DFT results

DFT-PBEsol gives tetragonal Sc-Rh-Ni compound Sc5RhNi4 in #123 an E_form of -0.6 eV per atom.

DFT (LDA) predicts that Mg2NiAg in Fm-3m has an E_form of -0.2 eV per atom.